r²SCAN+rVV10//rev-vdW-DF2 run on the reaction SiH2Cl2* → SiH2Cl* + Cl* on Si-terminated NbSi2(10-12) precovered with 7.8 CH3 per nm², 1.53 nm² cell (remark: not checked against measurements; the surface itself rearranges; it may split as it lands; the layer rearranges into a higher form than its reference, and a lower one may exist; may include a further rebuilding of the surface) finished: ΔE of reaction with adsorbates at infinite separation = -0.36 eV
DD-r²SCAN run on wurtzite gallium nitride, (Fe_{Ga}–H_{i}) defect complex, net magnetization 5 μB (q = +1), 4 μB (q = 0), metastable geometry for q = +1 (remark: the carrier changes its orbital on the way; one vibration describes it poorly; other motions may carry the capture; such barriers missed their lab check, and real ones can be far lower) finished: Marcus barrier for hole capture in charge state 0 = 0.03 eV